r2SCAN ΔSCF on r2SCAN+rVV10 geometries gives a surface Ru atom (bonded to 9 Ru, and to 2 C of the adsorbate; level with the adsorbate-free surface's top heavy atom) beside intact adsorbed HfCp2Me2 on adsorbate-free Ru(0001) (coverage 0.99 per nm²) (remark: its lab check passed, but had no case like this; partly dissociated, with a bond stretched by over 18%) a Ru 3d5/2 binding energy (referenced to the Fermi level, calibrated to one measured line) of 279.76 eV, a XPS chemical shift of Ru 3d5/2 from the substrate component of -0.23 eV, an initial-state Ru 3d5/2 chemical shift referenced to the substrate signal of -0.18 eV and a final-state contribution to the Ru 3d5/2 core-level shift relative to the substrate peak of -0.05 eV.